First-principles data

Calculations on LaRh2ZnSi in P4/nmm with r²SCAN-L yield an average DOS within approximately ±0.4 eV of the Fermi level of 0.450 states/eV per atom.

Calculations on Ca substituting for La in SrLaCu2Sb2 in P-3m1 (1 in 4) with TM yield an average DOS within approximately ±0.4 eV of the Fermi level of 0.398 states/eV per atom.

Calculations on a neutral Va_Pb center in Pb3La5Sb in P63/mcm, no. 193 (36 atoms per supercell) with DFT (PBEsol) yield an average DOS within approximately ±0.4 eV of the Fermi level of 0.983 states/eV per atom.

With DFT-LDA, we obtain for Ta2CoIrGe2 in Pmc21 an average DOS within approximately ±0.4 eV of the Fermi level of 0.461 states/eV per atom.

Calculations on a neutral Pt_Si center (6-fold site) in Pt4ScMgSi2 in Amm2, no. 38 (24 atoms per supercell) with r2SCAN meta-GGA yield an average DOS within approximately ±0.4 eV of the Fermi level of 0.368 states/eV per atom.

With r2SCAN meta-GGA, we obtain for a neutral Va_Fe center (next to 8 Ni and 4 Pt) in Ni9Pt3Fe4 in Cmmm, no. 65 (32 atoms per supercell) an average DOS within approximately ±0.4 eV of the Fermi level of 0.552 states/eV per atom, a spin polarisation near the Fermi level of -52.23 %, a net spin magnetization integrated over the cell of 38.45 μB and a largest single-site spin moment (m_max) of 3.364 μB.

Calculations on a neutral Va_Sb center in Ga3Ti7Hf3Sb3 in P-62m, no. 189 (32 atoms per supercell) with r²SCAN+SOC yield an average DOS within approximately ±0.4 eV of the Fermi level of 0.818 states/eV per atom.

Calculations on a neutral Va_Co center in MoCoP2 in P63/mmc, no. 194 (32 atoms per supercell) with DFT (PBEsol) yield an average DOS within approximately ±0.4 eV of the Fermi level of 0.375 states/eV per atom.

With rev-vdW-DF2, we obtain for Mo4VSi10 in I4/mmm, no. 139 an average DOS within approximately ±0.4 eV of the Fermi level of 0.213 states/eV per atom.

Calculations on Fe2CoPt3Ni2 in Pmmm with r2SCAN meta-GGA yield an average DOS within approximately ±0.4 eV of the Fermi level of 0.452 states/eV per atom, a spin polarisation near the Fermi level of -42.22 % and a largest single-site spin moment (m_max) of 3.367 μB.

Calculations on Fe substituting for Nb in Nb2AlC MAX phase in P63/mmc (1 in 16) with DFT (PBEsol) yield an average DOS within approximately ±0.4 eV of the Fermi level of 0.417 states/eV per atom, a spin polarisation near the Fermi level of -1.35 %, a net spin magnetization integrated over the cell of 1.503 μB and a largest single-site spin moment (m_max) of 1.414 μB.

With DFT (PBEsol), we obtain for a neutral H interstitial in Ni5InTe in P4/mmm (28-atom cell) an average DOS within approximately ±0.4 eV of the Fermi level of 0.611 states/eV per atom.

Calculations on a neutral Pd-on-Sc antisite (11-fold site) in Sc5Pd2As in Fmmm (32-atom cell) with r2SCAN meta-GGA yield an average DOS within approximately ±0.4 eV of the Fermi level of 0.807 states/eV per atom.

With GAM, we obtain for an In_Si center in AuLuSi in P-6m2, no. 187 (site fraction 1/8) an average DOS within approximately ±0.4 eV of the Fermi level of 0.284 states/eV per atom.

With DFT (PBEsol), we obtain for InCuBa3 in C2/m, no. 12 an average DOS within approximately ±0.4 eV of the Fermi level of 1.071 states/eV per atom.

Calculations on AlB2-type Zn2Sc with r2SCAN meta-GGA yield an average DOS within approximately ±0.4 eV of the Fermi level of 0.605 states/eV per atom.